{"formula": "HfSeHBr", "sg": "No. 160", "case": "2D sheet, 2-layer slab", "xc": "r²SCAN+SOC", "effective mass of electrons [mₑ]": 1.97}
{"formula": "Cs2TeI4", "sg": "No. 139", "xc": "WC", "effective mass of electrons [mₑ]": 0.64}
{"formula": "Mg2Pb2SnS5", "sg": "No. 160", "xc": "r²SCAN", "effective mass of electrons [mₑ]": 0.33}
{"formula": "alpha-MgCl2", "case": "2D sheet, 2-layer slab", "xc": "r²SCAN+D3(BJ)", "effective mass of electrons [mₑ]": 0.38}